Simulation summary

Compound; Space group; Theory; Shear modulus of elasticity [GPa]; Young modulus [GPa]
BaO7Sr2Tc2; I4/mmm, No. 139; r2SCAN; 84; 214
Nd2O6TiV; P2/c, No. 13; r2SCAN; 83; 216
Ag7F27Fe3GaO3Zn7; P3, No. 143; r2SCAN; 25; 70
Zr2(CN2)N2; P21/c; r2SCAN; 62; 158
F6NaSb; P21/c, No. 14; r2SCAN; 9; 19
FeCoAl2; P4/mmm; PBEsol; 114; 287
Cr5MnN3; Cm, No. 8; r2SCAN; 113; 266
AsPt4S3; P-42m, No. 111; r2SCAN; 25; 71
CsAgFeCrV2O9; P21/m; r2SCAN; 22; 57
Ge6Pt7Sc4; Im-3m, No. 229; r2SCAN; 56; 151
CaMg2Be6Al3N9; P63; r2SCAN; 145; 345
Cr2GeO5; C2/c, No. 15; r2SCAN; 114; 289